Calculated properties

| crystal | symmetry | theory | states at the Fermi level [per eV per atom] |
|---|---|---|---|
| Zr2Fe3Ir | R-3m, No. 166 | r²SCAN | 0.68 |
| BaPd6Si4 | P-6m2 | r²SCAN | 0.35 |